DFT-r2SCAN predicts that cubic perovskite SrNbO3 (Pm-3m) (-0.8% biaxial strain in the (111) plane) has a calculated band gap of 0.00 eV. DFT-PBEsol gives orthorhombic Sc3FeO6 (Cmc21) (spins ferromagnetic) a formation energy of -3.00 eV/atom.